Calculated properties

trigonal CaAs2O6 (space group #162) by SCAN0 -> calculated min. direct gap 7.005 eV